DFT results

AlIr2O6 (space group No. 150) by HSE06 => sizes of the largest moments within atomic spheres (Ir) 0.61 μB, sizes of the largest moments within atomic spheres (O) 0.19 μB
C26H18Br4CuN4O2 (space group No. 2) by HSE06 => sizes of the largest moments within atomic spheres (Cu) 0.61 μB, sizes of the largest moments within atomic spheres (Br) 0.10 μB